PdSi₂Zr [P2₁/m] (at p = 6 GPa) was studied in DFT-PBE, where its D(E) averaged from about 0.2 eV below to about 0.2 eV above EF equals 0.265 states/eV per atom.